Compound	Space group	Theory	Formation energy [eV per atom]
Hf3Pt4	R-3	r²SCAN	-1.17